Computed values

Task: estimate the PBEsol (partly with r2SCAN force constants) + T-matrix and Boltzmann transport result for Ta on Ga's site in alpha-Ga2O3 (R-3c) (charge +2, no free-carrier scattering, 1e20 defects/cm³) (remark: the same calculation in r2SCAN missed its lab check on dopants that give free carriers; the defect's scattering is probably a little low).
Answer: 300 K lattice thermal conductivity k_⊥c 12.1 W/(m·K) and lattice thermal conductivity along the c axis at room temperature 12.7 W/(m·K)

Task: estimate the HSE06 (partly with r2SCAN force constants) + T-matrix and Boltzmann transport result for a substitutional arsenic impurity at the carbon site in 4H-SiC (4H phase, defect on the C h site, charge state +1, without free-carrier scattering, orientationally averaged) (remark: the same calculation in r2SCAN missed its lab check on dopants that give free carriers; the defect's scattering is probably a little low).
Answer: lattice thermal conductivity (LTC) with 1 × 10^17 defects/cm^3 at room temperature 469 W/(m·K), lattice thermal conductivity at room temperature for a defect concentration of 1 × 10¹⁸ cm⁻³ 446 W/(m·K), lattice heat conductivity for 1 × 10¹⁹ defects per cubic centimeter at room temperature 354 W/(m·K) and κ_latt(300 K) at a defect concentration of 1×10²⁰ cm⁻³ 194 W/(m·K)

Task: estimate the r2SCAN + T-matrix and Boltzmann transport result for a substitutional calcium impurity at the indium site in zinc-blende InAs (F4̄3m) ([defect] = 1×10²⁰ cm⁻³, q = -1, ignoring scattering from mobile carriers) (remark: this method missed its lab check on dopants that give free carriers; the defect's scattering is probably a little low; the host's gap nearly or wholly closes in this functional).
Answer: κ_L (300 K, boundary MFP 20 nm) 2.62 W/(m·K), κ_L (300 K, boundary MFP 100 nm) 4.73 W/(m·K) and κ_L (300 K, boundary MFP 1000 nm) 7.62 W/(m·K)

Task: estimate the HSE06 (partly with r2SCAN force constants) + T-matrix and Boltzmann transport result for a substitutional gallium impurity at the aluminum site in α-Al₂O₃ (R3̄c) (-2 charge state, Ga relaxed off-center, excluding scattering by free carriers, orientationally averaged) (remark: the same calculation in r2SCAN missed its lab check on dopants that give free carriers; the defect's scattering is probably a little low; may not be converged in the phonon mesh).
Answer: lattice thermal conductivity (LTC) with 1 × 10^17 defects/cm^3 at room temperature 37.3 W/(m·K), lattice thermal conductivity at room temperature for a defect concentration of 1 × 10¹⁸ cm⁻³ 37.0 W/(m·K), lattice heat conductivity for 1 × 10¹⁹ defects per cubic centimeter at room temperature 35.0 W/(m·K), κ_latt(300 K) at a defect concentration of 1×10²⁰ cm⁻³ 25.6 W/(m·K) and lattice thermal conductivity (LTC) with 1 × 10^21 defects/cm^3 at room temperature 12.1 W/(m·K)

Q: What does r2SCAN + T-matrix and Boltzmann transport give for interstitial O in zinc-blende GaAs (F-43m) (neutral, 1e20 defects/cm³) (remark: this method missed its lab check; rough, as an atom is too loosely held to be harmonic; its structure depends on the supercell's size)?
A: The κ_L (300 K, boundary MFP 20 nm) is 6.10 W/(m·K), the κ_L (300 K, boundary MFP 100 nm) is 12.5 W/(m·K) and the κ_L (300 K, boundary MFP 1000 nm) is 21.8 W/(m·K).

Q: What does r2SCAN + T-matrix and Boltzmann transport give for a substitutional zinc impurity at the germanium site in zinc-blende GeSi (F4̄3m) (ordered host, defect in charge state -2, excluding free-carrier scattering) (remark: this method missed its lab check on dopants that give free carriers; the real, disordered material conducts heat much less well)?
A: The lattice thermal conductivity (LTC) with 1 × 10^17 defects/cm^3 at room temperature is 128 W/(m·K), the lattice thermal conductivity at room temperature for a defect concentration of 1 × 10¹⁸ cm⁻³ is 127 W/(m·K), the lattice heat conductivity for 1 × 10¹⁹ defects per cubic centimeter at room temperature is 121 W/(m·K), the κ_latt(300 K) at a defect concentration of 1×10²⁰ cm⁻³ is 89.2 W/(m·K) and the lattice thermal conductivity (LTC) with 1 × 10^21 defects/cm^3 at room temperature is 40.0 W/(m·K).

Q: What does HSE06 (partly with r2SCAN force constants) + T-matrix and Boltzmann transport give for a substitutional tin impurity at the gallium site in wurtzite GaN (charge state +1, free-carrier scattering neglected, defect concentration 1 × 10²⁰ cm⁻³, directionally averaged) (remark: the same calculation in r2SCAN missed its lab check on dopants that give free carriers; the defect's scattering is probably a little low)?
A: The κ_L (300 K, boundary MFP 20 nm) is 18.4 W/(m·K), the κ_L (300 K, boundary MFP 100 nm) is 44.7 W/(m·K) and the κ_L (300 K, boundary MFP 1000 nm) is 92.6 W/(m·K).

Q: What does r2SCAN + T-matrix and Boltzmann transport give for a substitutional phosphorus impurity at the nitrogen site in β-Si₃N₄ (P_N at Wyckoff position 6h, q = 0, relaxed off-center, orientational average) (remark: this method missed its lab check; may not be converged in the phonon mesh; this method makes the pure crystal's conductivity far too high)?
A: The lattice thermal conductivity (LTC) with 1 × 10^17 defects/cm^3 at room temperature is 205 W/(m·K), the lattice thermal conductivity at room temperature for a defect concentration of 1 × 10¹⁸ cm⁻³ is 201 W/(m·K), the lattice heat conductivity for 1 × 10¹⁹ defects per cubic centimeter at room temperature is 177 W/(m·K), the κ_latt(300 K) at a defect concentration of 1×10²⁰ cm⁻³ is 104 W/(m·K) and the lattice thermal conductivity (LTC) with 1 × 10^21 defects/cm^3 at room temperature is 43.9 W/(m·K).

Task: estimate the PBEsol (partly with r2SCAN force constants) + T-matrix and Boltzmann transport result for a substitutional platinum impurity at the aluminum site in wurtzite AlN (neutral defect with 3 unpaired electrons, directionally averaged) (remark: the same calculation in r2SCAN missed its lab check; leaves out scattering by the defect's spin or reorientation).
Answer: lattice thermal conductivity (LTC) with 1 × 10^17 defects/cm^3 at room temperature 307 W/(m·K), lattice thermal conductivity at room temperature for a defect concentration of 1 × 10¹⁸ cm⁻³ 292 W/(m·K), lattice heat conductivity for 1 × 10¹⁹ defects per cubic centimeter at room temperature 240 W/(m·K), κ_latt(300 K) at a defect concentration of 1×10²⁰ cm⁻³ 113 W/(m·K) and lattice thermal conductivity (LTC) with 1 × 10^21 defects/cm^3 at room temperature 25.7 W/(m·K)

Task: estimate the r2SCAN + T-matrix and Boltzmann transport result for a substitutional chlorine impurity at the oxygen site in rutile GeO₂ (charge state +1, free-carrier scattering neglected, defect concentration 1 × 10²⁰ cm⁻³, directionally averaged) (remark: this method missed its lab check on dopants that give free carriers; the defect's scattering is probably a little low; rough, as an atom is too loosely held to be harmonic).
Answer: κ_L (300 K, boundary MFP 20 nm) 13.8 W/(m·K), κ_L (300 K, boundary MFP 100 nm) 24.0 W/(m·K) and κ_L (300 K, boundary MFP 1000 nm) 35.2 W/(m·K)

Task: estimate the PBEsol (partly with r2SCAN force constants) + T-matrix and Boltzmann transport result for a substitutional arsenic impurity at the indium site in rhombohedral zinc indium gallium oxide ZnInGaO₄ (R3m) (ordered supercell, charge state 0, isotropic average) (remark: the same calculation in r2SCAN missed its lab check; the real, disordered material conducts heat much less well).
Answer: lattice thermal conductivity (LTC) with 1 × 10^17 defects/cm^3 at room temperature 23.2 W/(m·K), lattice thermal conductivity at room temperature for a defect concentration of 1 × 10¹⁸ cm⁻³ 23.1 W/(m·K), lattice heat conductivity for 1 × 10¹⁹ defects per cubic centimeter at room temperature 22.5 W/(m·K), κ_latt(300 K) at a defect concentration of 1×10²⁰ cm⁻³ 19.2 W/(m·K) and lattice thermal conductivity (LTC) with 1 × 10^21 defects/cm^3 at room temperature 12.4 W/(m·K)

Q: What does HSE06 (partly with r2SCAN force constants) + T-matrix and Boltzmann transport give for Sc on In's site in bixbyite In2O3 (Ia-3) (C2-symmetric In site, neutral, 1e20 defects/cm³) (remark: the same calculation in r2SCAN missed its lab check)?
A: The κ_L (300 K, boundary MFP 20 nm) is 3.69 W/(m·K), the κ_L (300 K, boundary MFP 100 nm) is 6.07 W/(m·K) and the κ_L (300 K, boundary MFP 1000 nm) is 10.1 W/(m·K).

Task: estimate the HSE06 (partly with r2SCAN force constants) + T-matrix and Boltzmann transport result for Y on Si's site in diamond cubic Si (Fd-3m) (charge +1, Y relaxed off the site, no free-carrier scattering, 1e20 defects/cm³) (remark: the same calculation in r2SCAN missed its lab check on dopants that give free carriers; rough, as its electronic state depends on the k-points).
Answer: κ_L (300 K, boundary MFP 20 nm) 11.4 W/(m·K), κ_L (300 K, boundary MFP 100 nm) 18.9 W/(m·K) and κ_L (300 K, boundary MFP 1000 nm) 26.3 W/(m·K)

Q: What does PBEsol (partly with r2SCAN force constants) + T-matrix and Boltzmann transport give for interstitial As in BN (F-43m) (charge +3, no free-carrier scattering, 1e20 defects/cm³) (remark: the same calculation in r2SCAN missed its lab check on dopants that give free carriers; the defect's scattering is probably a little low)?
A: The κ_L (300 K, boundary MFP 20 nm) is 46.5 W/(m·K), the κ_L (300 K, boundary MFP 100 nm) is 89.3 W/(m·K) and the κ_L (300 K, boundary MFP 1000 nm) is 133 W/(m·K).

Q: What does r2SCAN + T-matrix and Boltzmann transport give for a substitutional hydrogen impurity at the phosphorus site in ZB InP (1×10²⁰ cm⁻³ neutral defects, hydrogen relaxed off-site into a vacancy–interstitial-like configuration) (remark: this method missed its lab check)?
A: The phonon thermal conductivity at room temperature with the defect's mass mismatch but unchanged force constants is 56.7 W/(m·K) and the phonon thermal conductivity at room temperature with defect-induced force-constant changes but no mass difference is 17.0 W/(m·K).

Task: estimate the PBEsol (partly with r2SCAN force constants) + T-matrix and Boltzmann transport result for N on Ge's site in diamond-cubic Ge (Fd-3m) (charge -1, no free-carrier scattering) (remark: the same calculation in r2SCAN missed its lab check on dopants that give free carriers; from a small supercell, whose images affect the defect strongly; the host's gap nearly or wholly closes in this functional; the force constants are rough).
Answer: lattice thermal conductivity (LTC) with 1 × 10^17 defects/cm^3 at room temperature 49.9 W/(m·K), lattice thermal conductivity at room temperature for a defect concentration of 1 × 10¹⁸ cm⁻³ 49.7 W/(m·K), lattice heat conductivity for 1 × 10¹⁹ defects per cubic centimeter at room temperature 48.0 W/(m·K), κ_latt(300 K) at a defect concentration of 1×10²⁰ cm⁻³ 37.6 W/(m·K) and lattice thermal conductivity (LTC) with 1 × 10^21 defects/cm^3 at room temperature 17.3 W/(m·K)

Task: estimate the r2SCAN + T-matrix and Boltzmann transport result for a substitutional magnesium impurity at the tin site in rutile SnO₂ (charge state -2, free-carrier scattering neglected, defect concentration 1 × 10²⁰ cm⁻³, directionally averaged) (remark: this method missed its lab check on dopants that give free carriers; the defect's scattering is probably a little low).
Answer: phonon thermal conductivity at room temperature with defect-induced force-constant changes but no mass difference 37.3 W/(m·K)

Task: estimate the HSE06 (partly with r2SCAN force constants) + T-matrix and Boltzmann transport result for substitutional gallium in diamond (C) (q = -1, no scattering by free electrons or holes) (remark: the same calculation in r2SCAN missed its lab check on dopants that give free carriers).
Answer: lattice thermal conductivity (LTC) with 1 × 10^17 defects/cm^3 at room temperature 2590 W/(m·K), lattice thermal conductivity at room temperature for a defect concentration of 1 × 10¹⁸ cm⁻³ 2400 W/(m·K), lattice heat conductivity for 1 × 10¹⁹ defects per cubic centimeter at room temperature 1670 W/(m·K) and κ_latt(300 K) at a defect concentration of 1×10²⁰ cm⁻³ 631 W/(m·K)

Task: estimate the HSE06 (partly with r2SCAN force constants) + T-matrix and Boltzmann transport result for a substitutional titanium impurity at the boron site in zinc-blende BP (q = +1, Ti relaxed off-site, no electron–phonon scattering) (remark: the same calculation in r2SCAN missed its lab check on dopants that give free carriers; from a small supercell, whose images affect the defect strongly).
Answer: lattice thermal conductivity (LTC) with 1 × 10^17 defects/cm^3 at room temperature 530 W/(m·K), lattice thermal conductivity at room temperature for a defect concentration of 1 × 10¹⁸ cm⁻³ 492 W/(m·K), lattice heat conductivity for 1 × 10¹⁹ defects per cubic centimeter at room temperature 347 W/(m·K), κ_latt(300 K) at a defect concentration of 1×10²⁰ cm⁻³ 159 W/(m·K) and lattice thermal conductivity (LTC) with 1 × 10^21 defects/cm^3 at room temperature 55.8 W/(m·K)